DFT results

Within DFT (r2SCAN), YZr3N4 (Cmmm) is found to have a formation energy of -1.94 eV per atom.

triclinic Al<sub>3</sub>Ba<sub>3</sub>N<sub>5</sub> (P-1, triclinic) was studied in r2SCAN+rVV10, where its formation energy equals -1.24 eV per atom.

tetragonal Ca<sub>4</sub>As<sub>2</sub>Te (I-42d, tetragonal) was studied in r2SCAN+rVV10, where its formation energy equals -1.55 eV per atom.

Within DFT (r2SCAN), hexagonal WScSi (P-62m, hexagonal) is found to have a formation energy of -0.38 eV per atom.